First-principles data

According to one-shot HSE06 on r2SCAN+rVV10 orbitals and geometries, an unsupported (111) nanosheet comprising 5 cationic layers of m-ZrO2 (P21/c) (2-by-1 cell, both faces clean) (remark: not checked against measurements) has a surface energy σ (mean of both faces) of 1.24 J m⁻² and an energy with respect to the bulk monoclinic (P21/c) phase of 382.9 meV per cation.

According to one-shot HSE06 on r2SCAN+rVV10 orbitals and geometries, a free-standing (001) film of 8 cation layers cut from polar orthorhombic (Pca21) HfO2 (polar axis c, 1×2 cell, with 1 × (O²⁻ added on the positive face and O²⁻ taken off on the negative face) per 52 Å² cell) (remark: not checked against measurements) has a surface energy σ (mean of both faces) of 1.94 J m⁻², an energy with respect to the bulk monoclinic (P21/c) phase of 467.4 meV per cation and an energy of the uncleaved crystal above the bulk monoclinic phase (space group P21/c) of 71.9 meV per cation.

At the PBEsol on r2SCAN+rVV10 geometries level, an unsupported (011) nanosheet comprising 8 cationic layers of m-Hf0.5Zr0.5O2 (P21/c) (alternately stacked hafnium and zirconium planes, uncoated) (remark: not checked against measurements) shows a surface energy σ (mean of both faces) of 1.56 J m⁻², an energy with respect to the bulk monoclinic (P21/c) phase of 457.2 meV per cation and a vacuum-level difference ΔE_vac between the two sides (absolute value) of 0.00 eV.